Simulation summary

SrPb3TiVO8 (Amm2) / PBEsol (remark: doubtful: the cell and its end members may not have kept one structure) / E_mix (ref. SrPb3V2O8 and SrPb3Ti2O8, both Amm2): 10.29 meV per atom